First-principles data

the transition state of the gas-phase ligand exchange Ta(CH3)3Cl2 + GeH4 → TaH(CH3)2Cl2 + GeH3CH3, singlet path
functional: ωB97X-D3(BJ)
incipient Ge–C bond distance: 2.28 Å
forming-bond Ge-C Mayer BO: 0.50